DFT results

r²SCAN run on ZrSn3S8, two-dimensional (2D) nanosheet, in-plane εxx = εyy = +1.2% finished: E_vac − E_CBM = 5.89 eV
r²SCAN run on ordered InTe0.5Se0.5, two-dimensional (2D) nanosheet, in-plane εxx = εyy = +2% finished: E_vac − E_CBM = 3.83 eV
GGA-PBE run on In2GaTe3, two-dimensional (2D) nanosheet finished: E_vac − E_CBM = 3.73 eV
HSE run on TiZrSe4, sheet (remark: doubtful: the step to a band edge, which was taken from another method's bands, may not hold here) finished: E_vac − E_CBM = 5.20 eV
HSE run on CdMnCl4, sheet, +1% uniaxial strain in its plane, at right angles to a shortest lattice vector finished: E_vac − E_CBM = 3.17 eV
GGA-PBE run on ordered AlSe0.5S0.5, two-dimensional (2D) nanosheet, in-plane εxx = εyy = -2% (remark: doubtful) finished: E_vac − E_CBM = 3.95 eV
GGA-PBE run on boron nitride, two-dimensional (2D) nanosheet finished: E_vac − E_CBM = 1.15 eV
AM05 run on ordered AsSbS1.5TeSe0.5, two-dimensional (2D) nanosheet (remark: doubtful) finished: E_vac − E_CBM = 4.12 eV
GGA-PBEsol run on GeBi2Te4, two-dimensional (2D) nanosheet (remark: doubtful) finished: E_vac − E_CBM = 5.00 eV
LDA run on SnPtS4, two-dimensional (2D) nanosheet finished: E_vac − E_CBM = 5.17 eV
HSE06@PBE run on ordered InSe0.5S0.5, two-dimensional (2D) nanosheet (remark: doubtful) finished: E_vac − E_CBM = 4.07 eV
PBEsol+D3(BJ) run on BiSb3Te6, two-dimensional (2D) nanosheet, in-plane εxx = εyy = +1% finished: E_vac − E_CBM = 4.48 eV
GGA-PBEsol run on MoSe2, sheet finished: E_vac − E_CBM = 3.77 eV
GGA-PBE run on Sc2PCl2I, two-dimensional (2D) nanosheet, in-plane εxx = εyy = +3% finished: E_vac − E_CBM = 3.61 eV
GGA-PBEsol run on Sc2BiSbSe4Te2, two-dimensional (2D) nanosheet, in-plane εxx = εyy = +2% (remark: doubtful) finished: E_vac − E_CBM = 3.65 eV
LDA run on ordered AlTe0.5Se0.5, two-dimensional (2D) nanosheet, in-plane εxx = εyy = +2% finished: E_vac − E_CBM = 3.92 eV
MS2 run on ordered MoS1.5Se0.5, two-dimensional (2D) nanosheet, in-plane εxx = εyy = +2.4% (remark: doubtful) finished: E_vac − E_CBM = 4.97 eV
vdW-DF-C09 run on magnesium iodide, two-dimensional (2D) nanosheet finished: E_vac − E_CBM = 2.24 eV
GGA-PBE run on indium monosulfide, two-dimensional (2D) nanosheet finished: E_vac − E_CBM = 4.70 eV
GGA-PBEsol run on HfPtS4, two-dimensional (2D) nanosheet, in-plane εxx = εyy = +1.5% finished: E_vac − E_CBM = 5.24 eV
HSE06@PBE run on W3SSe5, two-dimensional (2D) nanosheet (remark: doubtful) finished: E_vac − E_CBM = 3.12 eV
GGA-PBE run on Ti4SeS7, sheet, +1.5% uniaxial strain along a shortest lattice vector, other dimensions held (remark: doubtful: the cells may differ in a second way, such as a distortion that only some of them made, so their differences needn't come from the stated change) finished: E_vac − E_CBM = 5.61 eV
LDA run on GeSb2SeTe3, two-dimensional (2D) nanosheet, in-plane εxx = εyy = +1.5% (remark: doubtful) finished: E_vac − E_CBM = 5.27 eV
GGA-PBE run on HfSeTe, two-dimensional (2D) nanosheet, in-plane εxx = εyy = +2% finished: E_vac − E_CBM = 4.69 eV
GGA-PBE run on GeBiSbTe4, sheet (remark: doubtful) finished: E_vac − E_CBM = 4.33 eV
GGA-PBE run on boron phosphide, two-dimensional (2D) nanosheet finished: E_vac − E_CBM = 4.40 eV
RPBE run on SnSeS, two-dimensional (2D) nanosheet, in-plane εxx = εyy = +0.75% finished: E_vac − E_CBM = 5.28 eV
GGA-PBEsol run on PbPS3, two-dimensional (2D) nanosheet, in-plane εxx = εyy = +2% finished: E_vac − E_CBM = 4.58 eV
HSE06@PBE run on Sb3InSe2Te4, two-dimensional (2D) nanosheet, in-plane uniaxial ε = +1.5%, ⊥ shortest lattice translation, other dimensions kept constant (remark: doubtful) finished: E_vac − E_CBM = 4.31 eV
rSCAN run on GeSSe, two-dimensional (2D) nanosheet (remark: doubtful) finished: E_vac − E_CBM = 5.91 eV
PW91 run on SnGeS2Se2, sheet (remark: doubtful) finished: E_vac − E_CBM = 5.38 eV
GGA-PBE run on PbFI, two-dimensional (2D) nanosheet, in-plane εxx = εyy = +1.5% finished: E_vac − E_CBM = 4.35 eV